Computed values

When the reaction CH3C(C)C(CH2)(CH3)O* + O* → CH3C(C)C(CH)(CH3)O* + OH* on Ru(0001) is calculated with rev-vdW-DF2, the C-H bond length in the transition state (breaking bond) is 1.59 Å, the d(H–O) at the transition state for the incipient bond is 1.25 Å, the imaginary frequency of the transition state (magnitude, rigid slab) is 1567 1/cm, the net QTAIM charge on the adsorbate in the transition state is -1.90 e and the ZPE correction to the forward barrier is -0.15 eV.
When the reaction Rh(cod)(Cp)* → Rh(cyclo[CCHCHCHCH])(cod)* + H* on Rh(111) precovered with 1.3 (Cp) per nm² (1.57 nm² cell, cod: 1,5-cyclooctadiene) is calculated with rev-vdW-DF2, the C-H bond length in the transition state (breaking bond) is 1.53 Å, the imaginary frequency of the transition state (magnitude, rigid slab) is 709 1/cm, the net QTAIM charge on the adsorbate in the transition state is -0.05 e and the ZPE correction to the forward barrier is -0.16 eV.